{"formula": "TeS2", "sg": "C2", "case": "at 2 GPa", "xc": "PBEsol on HSE06 bands + SOC", "direction-averaged μe at 300 K [cm2/V·s]": 37.24, "isotropically averaged hole mobility (T = 300 K) [cm2/V·s]": 113.9}
{"formula": "Ti2PdB2", "sg": "Cmmm", "xc": "DFT-HSE06", "average DOS within approximately ±0.2 eV of the Fermi level [states/eV per atom]": 0.406}
{"formula": "Li2CdSnTe3Se", "sg": "Cm", "xc": "DFT-HSE06", "formation energy [eV/atom]": -0.73}
{"formula": "ZrMn3CoCu", "sg": "R3m", "xc": "DFT-r2SCAN", "remark": "doubtful: it relaxed to a cell whose proportions differ from the given one's by over 8%", "volume [A^3/atom]": 14.6}
{"formula": "PtRh3", "sg": "Pmm2", "xc": "DFT (LDA)", "volume [A^3/atom]": 13.7}
{"formula": "Ag2PbSnCl6", "sg": "R3", "xc": "DFT-r2SCAN", "remark": "without LO-TO splitting", "ω_max(Γ) [cm⁻¹]": 229}
{"formula": "B1 InN", "case": "-0.8% biaxial strain in the (110) plane", "xc": "DFT-PBEsol", "lowest zone-centre optic mode frequency (negative when imaginary) [cm⁻¹]": 274.0}
{"formula": "ordered YTe0.75Se1.25", "sg": "Fmm2", "xc": "DFT-r2SCAN", "density ρ [g/cm3]": 6.173, "average nearest-neighbor distance ⟨dNN⟩ [angstrom]": 2.991, "unit cell dimension a [angstrom]": 8.450, "b-axis lattice constant [angstrom]": 8.453, "lattice parameter c [angstrom]": 17.07, "avg. distance from Te to its 5 NNs [angstrom]": 3.040}
{"formula": "LaMgAsO", "sg": "P4/nmm", "xc": "SevenNet-0 (machine-learned potential)", "volume [A^3/atom]": 20.1}
{"formula": "AgCuAl", "sg": "Cc", "xc": "DFT-PBEsol", "remark": "without LO-TO splitting", "ω_max(Γ) [cm⁻¹]": 310}
{"formula": "MnS2", "sg": "P-3m1", "xc": "BEEF-vdW", "total magnetic moment per atom [μ_B/atom]": 1.00}
{"formula": "LaRuGe3", "sg": "I4mm", "xc": "DFT-r2SCAN", "unit cell dimension a [angstrom]": 4.435, "lattice parameter c [angstrom]": 10.14, "density ρ [g/cm3]": 7.621, "average nearest-neighbor distance ⟨dNN⟩ [angstrom]": 2.569}
{"formula": "Pt4Ag", "sg": "R-3m", "xc": "DFT-HSE06", "average DOS within approximately ±0.2 eV of the Fermi level [states/eV per atom]": 0.803}
{"formula": "BaAlGaTe4", "sg": "P-42m", "xc": "DFT-PBEsol", "calculated E_gap [eV]": 0.77}
{"formula": "TaNb2WO6", "sg": "R3", "xc": "PBEsol+DMFT", "largest paramagnetic-state d-shell local moment at long times [μ_B]": 0.336, "maximum instantaneous local moment of a d shell [μ_B]": 1.579, "m*/m_band": 1.151}
{"formula": "PtCo4Pd", "sg": "P2/m", "case": "on the lattice of MnCo4Pd", "xc": "DFT-r2SCAN", "total magnetic moment per atom [μ_B/atom]": 1.34}